First-principles data

Ge (Fd-3m), interstitial Cu at the 30° Shockley partial, Burgers vector 1/6⟨112⟩, line along ⟨110⟩, glide plane (111), core structure: glide set, with its core atoms paired along the line, one defect per 16.1 Å of line by r2SCAN -> shortest interatomic distance to Cu at the core in charge state -1 2.31 angstrom, q_Löwdin(Cu) at the dislocation core, defect charge q = -1 0.73 e, distance r from the core center, most stable site, charge state -1 1.0 angstrom, excess Voronoi volume of its most stable site in the clean dislocation core, for charge state -1 1.6 %
Cu interstitial in a-CaMgSi2O6, q = +2, average of the lowest-energy sites of the cells by r2SCAN (remark: this method missed its lab check; a learned potential made the glass) -> shortest interatomic distance from Cu 1.94 angstrom
gallium arsenide (F-43m, cubic), Cu_Ga substitutional defect at a 90° Shockley partial with As core, Burgers vector 1/6⟨112⟩, line along ⟨110⟩, glide plane (111), core structure: glide set, with the double-period reconstruction, one defect per 16.0 Å of line by r2SCAN -> shortest interatomic distance to Cu at the core in charge state -2 2.35 angstrom, q_Löwdin(Cu) at the dislocation core, defect charge q = -2 0.74 e, distance r from the core center, most stable site, charge state -2 0.7 angstrom, excess Voronoi volume of its most stable site in the clean dislocation core, for charge state -2 3.0 %
an extra Cu atom in amorphous SiBCN with 8% H, charge -1, mean over cells' lowest sites by r2SCAN (remark: this method missed its lab check; the glass is a bond-switching model; the guest binds to a flaw of the glass in some cells) -> shortest interatomic distance from Cu 1.93 angstrom
an extra Cu atom in organosilicate glass (SiCOH) with one methyl group to three Si, charge +1, mean over cells' lowest sites by r2SCAN (remark: this method missed its lab check; the glass is a bond-switching model) -> shortest interatomic distance from Cu 1.89 angstrom
interstitial Cu in a-Si:H with 10 at.% H, q = +1, average of the lowest-energy sites of the cells by r2SCAN (remark: this method missed its lab check; a learned potential made the glass) -> shortest interatomic distance from Cu 2.34 angstrom
Cu interstitial in a-La2Hf2O7, q = +1, average of the lowest-energy sites of the cells by r2SCAN (remark: this method missed its lab check; a learned potential made the glass) -> shortest interatomic distance from Cu 1.88 angstrom